Simulation summary

PBEsol run on bcc Ta (remark: not checked against measurements) finished: ρ₀λ product (constant mean free path approximation) = 4.12 ×10⁻¹⁶ Ω m²
r2SCAN run on amorphous gallium zinc oxide with an atomic Ga:Zn ratio of 1:5, O atom (neighbours Ga at 1.85 Å (which has 3 O), Zn at 1.97 Å (4 O), Zn at 2.03 Å (4 O), Zn at 2.04 Å (4 O); 2.83 Å from the defect) at an O vacancy (charge +1; the missing O was bonded to 1 Ga and 2 Zn; nearest metals Ga at 1.7 Å, Zn at 1.9 Å, Zn at 2.0 Å, Ga at 3.1 Å and Zn at 3.2 Å) (remark: not checked against measurements; a learned potential made the glass; this form is never the stable one in HSE06) finished: Fermi contact coupling A_iso of ¹⁷O = -39.2 MHz, smallest-magnitude principal value of the ¹⁷O hyperfine tensor = -29.3 MHz, intermediate-magnitude principal value of the ¹⁷O hyperfine tensor = -29.5 MHz, principal ¹⁷O HFCC (largest in magnitude) = -58.8 MHz
PBE0-D3(BJ)/SMD//B3LYP-D4 run on the aqueous cleavage of the Si-Si bond of Si(OSiH3)2(SiH3)-SiH3 (a cluster model of silicon under its native oxide) by water, 3 further explicit waters, in pure water, an alternative to the lowest path found, associative path (remark: this method missed its lab check) finished: Δ‡G at 25 °C (greatest increase from the reactants or any preceding local minimum) = 92.5 kJ mol⁻¹
harmonic transition-state theory on optB88-vdW//rev-vdW-DF2 run on dissociation of adsorbed SiHI2 into adsorbed SiHI and I on Mo(321) (remark: the same calculation in rev-vdW-DF2 missed its lab check on barriers; no saddle, as the path falls straight to the products; a reactant or product has no intact minimum; further bonds break past the saddle) finished: log10 of the reverse rate constant in s⁻¹ at 300 °C, per site at unit coverages = 13.1
LAK on r2SCAN geometries run on amorphous InGaZnO_x (In/Ga/Zn molar ratio 1/1/2), O atom (bonded to 1 In, 1 Ga and 1 Zn at 1.88 to 2.13 Å), pristine, quenched model 1 (remark: such values missed their lab check; a learned potential made the glass; the sign means little, as η is near 1) finished: ¹⁷O C_Q = -2.42 MHz
r2SCAN+rVV10//rev-vdW-DF2 run on atomic F adlayer on Al/Rh-terminated RhAl(110), slab area 1.01 × 10⁻¹⁴ cm² per cell (remark: not checked against measurements) finished: adlayer formation energy per adsorbate at 1.0/nm², with gas-phase F2 as the reference state = -3.70 eV, adlayer formation energy per adsorbate at 4.0/nm², with gas-phase F2 as the reference state = -3.87 eV, adlayer formation energy per adsorbate at 5.9/nm², with gas-phase F2 as the reference state = -3.82 eV, adlayer formation energy per adsorbate at 7.9/nm², with gas-phase F2 as the reference state = -3.79 eV
HSE06 run on anatase TiO2 (space group I41/amd), Sr on Ti's site (remark: a further charge may be stable) finished: highest stable defect charge state = 0.00 e, minimum stable charge state = -2 e
ωB97M-V//ωB97X-D3(BJ) run on gas-phase EI fragmentation MoO2Br + e⁻ → [MoO2]⁺ + Br + 2e⁻ (remark: not checked against measurements) finished: minimum energy thermochemically required for the reaction at 0 K = 12.46 eV